Calculated properties

We ran DFT (PBEsol) on Al₄NiCo₂Ir [#47] and found that its longest Co–neighbour distance in the first coordination sphere is 2.485 Å.

When chalcopyrite BeSiN₂ (uniaxial [001] strain of +2.4%, laterally clamped) is calculated with DFT (PBE), the static dielectric constant κ is 8.9.

We ran DFT-LDA on Ni₃Fe₃CoMn [#115] (at the lattice parameters of MnCoPt₃Ni₃) (remark: doubtful) and found that its mean distance to the closest neighbouring atom is 2.545 Å and its average nearest-neighbor distance at the 12-coordinate Fe site is 2.568 Å.

We ran DFT (PBEsol) on Ge5SiN8 [R-3m] (-1% biaxial strain in the (10-10) plane) and found that its calculated band gap is 2.14 eV.